Computed values

Crystal  Symmetry  Case  Theory  Remark  Result
NiTa₂V₃  R-3m, no. 166  -  HSE06  -  density of states N(E) averaged over approximately E_F ± 0.2 eV 0.814 states/eV per atom
CsVBr6  C2/m  on the lattice of CsVCl6  GGA-PBEsol  -  density of states N(E) averaged over approximately E_F ± 0.2 eV 0.259 states/eV per atom
MgNi  P4/mmm, no. 123  -  HSEsol  -  density of states N(E) averaged over approximately E_F ± 0.2 eV 0.209 states/eV per atom; ⟨v_F⟩ 9.384 10⁵ m/s
AgBa₂Si  R3m, no. 160  -  r2SCAN+SOC  -  density of states N(E) averaged over approximately E_F ± 0.2 eV 0.555 states/eV per atom; ⟨v_F⟩ 3.135 10⁵ m/s
Sc₂CH₂  P-3m1, no. 164  +1% equibiaxial strain in (0001)  WC  -  density of states N(E) averaged over approximately E_F ± 0.2 eV 0.147 states/eV per atom; total energy per atom referenced to zero strain 1.542 meV per atom; mean in-plane stress (negative in compression) 2.844 GPa
C₄HfNbTa₂  P4/mmm, no. 123  -  mBEEF  -  density of states N(E) averaged over approximately E_F ± 0.2 eV 0.293 states/eV per atom
Cu2Pt  Cmcm  -  GGA-PBEsol  -  density of states N(E) averaged over approximately E_F ± 0.2 eV 0.313 states/eV per atom; polarization-averaged intraband plasma energy 5.481 eV; direction-averaged resistivity scaling figure of merit (ρ_0λ) 11.63 10⁻¹⁶ Ω m²
Cu₃GeS₄  I-42m, no. 121  -  rev-vdW-DF2  -  density of states N(E) averaged over approximately E_F ± 0.2 eV 0.579 states/eV per atom
Heusler Co₂GaTi  -  +3% equibiaxial strain in (001)  GGA-PBEsol  -  density of states N(E) averaged over approximately E_F ± 0.2 eV 0.586 states/eV per atom; ⟨v_F⟩ 2.379 10⁵ m/s; spin polarisation of the electronic states near the Fermi level 33.72 %; largest on-site spin moment 0.536 Bohr magnetons; total energy per atom referenced to zero strain 16.25 meV per atom; mean in-plane stress (negative in compression) 7.109 GPa
Fe₃Se  Cmcm, no. 63  -  WC  -  density of states N(E) averaged over approximately E_F ± 0.2 eV 0.834 states/eV per atom; spin polarisation of the electronic states near the Fermi level -38.82 %; largest on-site spin moment 2.751 Bohr magnetons
NbNiCo4  F-43m  -  HSE06  -  density of states N(E) averaged over approximately E_F ± 0.2 eV 0.587 states/eV per atom; spin polarisation of the electronic states near the Fermi level -54.80 %; largest on-site spin moment 2.115 Bohr magnetons
AuBiMg  F-43m, no. 216  at 3 gigapascals  rSCAN  -  density of states N(E) averaged over approximately E_F ± 0.2 eV 0.203 states/eV per atom; ⟨v_F⟩ 8.889 10⁵ m/s
AlMn₅  P4/mmm, no. 123  -  LDA  doubtful  density of states N(E) averaged over approximately E_F ± 0.2 eV 1.364 states/eV per atom; spin polarisation of the electronic states near the Fermi level 87.65 %; largest on-site spin moment 2.437 Bohr magnetons
CdF₆NaRb  P312, no. 149  [11-20]–[0001] shear strain: +1.5%  r2SCAN+D3(BJ)  -  density of states N(E) averaged over approximately E_F ± 0.2 eV 1.218 states/eV per atom
AsMgPd₂  Fm-3m, no. 225  -  HSE06  -  density of states N(E) averaged over approximately E_F ± 0.2 eV 0.279 states/eV per atom; ⟨v_F⟩ 8.522 10⁵ m/s
Hf4AuSiC2  P-6m2  -  HSE06  -  density of states N(E) averaged over approximately E_F ± 0.2 eV 0.398 states/eV per atom
AlIrLiZr  F-43m, no. 216  -  PBEsol+SOC  -  density of states N(E) averaged over approximately E_F ± 0.2 eV 0.921 states/eV per atom
Mo₂Nb  P4/nmm, no. 129  -  LDA  -  density of states N(E) averaged over approximately E_F ± 0.2 eV 0.568 states/eV per atom
AuRhSc₂  P4/mmm, no. 123  -  r2SCAN+rVV10  -  density of states N(E) averaged over approximately E_F ± 0.2 eV 0.626 states/eV per atom; ⟨v_F⟩ 5.201 10⁵ m/s
STe₅Zr₃  P3m1, no. 156  -  LDA  -  density of states N(E) averaged over approximately E_F ± 0.2 eV 0.325 states/eV per atom
Cu5Bi  C2/m  -  sX-LDA  -  density of states N(E) averaged over approximately E_F ± 0.2 eV 0.193 states/eV per atom
Al₃CuIrNiZr₃  P-6, no. 174  -  TPSS  -  density of states N(E) averaged over approximately E_F ± 0.2 eV 0.347 states/eV per atom
rock-salt ScSe  Fm-3m  +1% biaxial strain in the (001) plane  WC  -  density of states N(E) averaged over approximately E_F ± 0.2 eV 0.649 states/eV per atom; ⟨v_F⟩ 6.209 10⁵ m/s
S₂Se₂SnZr  Pm, no. 6  at 6 gigapascals  r²SCAN  -  density of states N(E) averaged over approximately E_F ± 0.2 eV 0.085 states/eV per atom